Crystal & Symmetry & Case & Theory & Remark & ²⁹Si isotropic hyperfine coupling constant [MHz] & A_dip(²⁹Si) (A∥ = A_iso + 2A_dip) [MHz] \\
\hline
diamond cubic Si & Fd-3m & Au on Si's site next to interstitial H, charge +1, spin 1/2, about C1 symmetry, nucleus: Si with 4 Si at 2.35 to 2.36 Å, 3.8 Å from the atom with the most spin & DD-PBE0 on HSE06 geometries & the isotropic part lacks core polarization & -15.8 & -4.56 \\